Compound & Space group & Case & Functional & Result \\
\hline
tetragonal Nb3Si2 & P4/mbm, tetragonal & - & MS-B86bl & mean atomic volume 15.8 Å^3/atom \\
(100)-oriented tetragonal U2Pt2In surface & P42/mnm, tetragonal & 7.4-Å-thick slab & DFT (LDA) & average DOS within approximately ±0.2 eV of the Fermi level 2.507 states/eV per atom; spin polarisation in the vicinity of the Fermi level 37.03 %; largest on-site spin moment 1.881 Bohr magnetons \\
(10-10)-oriented rhombohedral MgLaAu4Zn2 surface & R-3m, rhombohedral & 6.4-Å-thick slab & vdW-DF-cx & average DOS within approximately ±0.2 eV of the Fermi level 0.471 states/eV per atom \\
orthorhombic Rb2NiAs2 & Cmcm, orthorhombic & neutral Ni_As defect, supercell size: 30 atoms & DFT (PBEsol) & total magnetization of the cell 1 Bohr magnetons; largest on-site spin moment 0.254 Bohr magnetons \\
Ni5Si & Pmmn & (010) surface, 10.9 Å film & MACE-MPA-0 (machine-learned potential) & E_surf 2.63 J/m^2 \\
Au5Cu4 & I4/mmm & - & DFT (PBEsol) & average DOS within approximately ±0.4 eV of the Fermi level 0.278 states/eV per atom \\
(110)-oriented cubic Ba2AuCu surface & Fm-3m, cubic & 8.2-Å-thick slab & DFT (PBEsol) & E_vac − EF 2.44 eV \\
Fr2NiH2F2 & Fmmm & - & DFT (PBEsol) & mixing energy relative to Fr2NiH4 and Fr2NiF4 in the I4/mmm structure 26.79 meV atom⁻¹ \\
(001)-oriented monoclinic CoVO4 surface & C2/m, monoclinic & 5.9-Å-thick slab & PBEsol+DMFT & calculated electronic band gap 0.96 eV \\
tetragonal MnGa4Al & I4/mcm, tetragonal & neutral O_i defect, supercell size: 24 atoms & DFT (PBEsol) & maximum atomic displacement in the host lattice 0.263 Å \\
trigonal B6P2AsSb3 & P3m1, trigonal & - & DFT (r2SCAN) & calculated largest gap near EF 0.505 eV; calculated energy gap between occupied and unoccupied states 0.505 eV \\
tetragonal NbW & P4/nmm, tetragonal & - & MS1 & calculated electronic band gap 0.00 eV \\
TiTaMoRh & F-43m & (110) surface, 6.6 Å film & optB88-vdW & E_vac − EF 4.38 eV \\
monoclinic Mo9NiSi6 & C2, monoclinic & neutral V_Mo defect (15-fold site), 32-atom cell, chemical potentials of the pure elements & r²SCAN+rVV10 & defect formation energy 2.15 eV \\
tetragonal Ti4MoIr3 & I4/mmm, tetragonal & neutral Ir_Mo defect, 32-atom cell, chemical potentials of the pure elements & DFT (PBEsol) & defect formation energy 0.08 eV \\
tetragonal La3Zn2 & I4/mmm, tetragonal & - & DFT (r2SCAN) & average DOS within approximately ±0.4 eV of the Fermi level 0.984 states/eV per atom \\